DFT results

r2SCAN meta-GGA predicts that Tl2PbTeO8 (P2/m) has a cell volume per atom of 13.7 Å³/atom.

r²SCAN+U+rVV10 gives GdCrBr₆ (C2) a cell volume per atom of 30.7 Å³/atom.

r2SCAN meta-GGA predicts that Ba2HoPaO6 (Fm-3m) has a cell volume per atom of 16.9 Å³/atom.

r2SCAN meta-GGA predicts that Hf₄CoGa₃ (Pmm2) has a cell volume per atom of 17.9 Å³/atom.

r²SCAN+rVV10 gives Sr₄BiSbBr₂ (P2/m) a cell volume per atom of 36.5 Å³/atom.

r2SCAN meta-GGA gives ordered Cu₇In₀.₅Ga₀.₅ (P4/mmm) a cell volume per atom of 12.2 Å³/atom.

r²SCAN+rVV10 predicts that ZnCN3H6I3 (P1) has a cell volume per atom of 17.8 Å³/atom.

r2SCAN meta-GGA gives Ca₂Ag₃InGa₄ (P4̄m2) a cell volume per atom of 21.1 Å³/atom.